DFT results

BaSrMg2F8 in No. 82 | r2SCAN meta-GGA | elastic constant (C16): 16.9 GPa
Ba4Ti3O10 in No. 42 | r2SCAN meta-GGA | elastic constant (C11): 228 GPa | elastic constant (C12): 81.0 GPa | elastic constant (C13): 6.8 GPa | elastic constant (C22): 222 GPa | elastic constant (C23): 78.7 GPa | elastic constant (C33): 191 GPa
magnesium dititanate in No. 36 | r2SCAN meta-GGA | elastic constant (C44): 74.3 GPa | elastic constant (C55): 103 GPa | elastic constant (C66): 45.6 GPa
SrCaZn2F8 in No. 82 | r2SCAN meta-GGA | elastic constant (C16): 13.6 GPa
Cd5OS4 in No. 119 | r2SCAN meta-GGA | elastic constant (C11): 101 GPa | elastic constant (C12): 48.7 GPa | elastic constant (C13): 61.2 GPa | elastic constant (C33): 69.0 GPa | elastic constant (C44): 22.8 GPa | elastic constant (C66): 12.1 GPa
CdAlSbSe in R3m | r²SCAN+rVV10 and r²SCAN | elastic constant (C11): 90.7 GPa | elastic constant (C12): 37.5 GPa | elastic constant (C13): 34.0 GPa | elastic constant (C33): 102 GPa | elastic constant (C44): 19.6 GPa | elastic constant (C14): -7.8 GPa
In7IrVO8 in No. 216 | r²SCAN+U and HSE06 | elastic constant (C11): 235 GPa | elastic constant (C12): 81.0 GPa | elastic constant (C44): 36.4 GPa
Sr6Mn5O15 in No. 155 | r²SCAN+U and HSE06 | elastic constant (C11): 186 GPa | elastic constant (C12): 68.8 GPa | elastic constant (C13): 53.8 GPa | elastic constant (C33): 286 GPa | elastic constant (C44): 37.6 GPa | elastic constant (C14): -4.5 GPa